Computed values

Q: What does r2SCAN+rVV10 give for a surface Cu atom (bonded to H and 9 Cu, and to Si of the adsorbate; 0.1 Å above the adsorbate-free surface's top heavy atom; one of 2 alike) beside intact adsorbed SiH4 on pristine copper (111) substrate (coverage 1.14 per nm²)?
A: The Cu–H bond length is 1.61 Å, the shortest Cu–Cu bond is 2.51 Å, the largest bonded Cu–Cu distance is 2.57 Å and the Cu(surface)-Si(adsorbate) bond distance is 2.36 Å.